DFT results

PET-OMat-S (machine-learned potential) predicts that SnHfO4 in Cmmm has an average volume per atom of 13 A^3/atom.
GGA-PBEsol gives ZnAl2ZrN4 in Pm (at 9 GPa) a maximum distance from Zn to its first-shell neighbors of 1.996 Å and a dilatation ΔV/V of -4.656 %.
GGA-PBE gives CuInO2 in P4mm (at 12 GPa) a unit-cell parameter a of 3.909 Å, a cell length c of 2.956 Å, a mass density of 7.734 g/cm3, a mean nearest-neighbor separation of 2.078 Å, a shortest Cu nearest-neighbour distance of 1.955 Å and a maximum distance from Cu to its first-shell neighbors of 1.955 Å.
GGA-PBEsol predicts that ordered TiGa0.5Al0.5 in Cmmm (-1.5% biaxial strain in the (100) plane) has a strain perpendicular to the (100) plane of 1.208 %.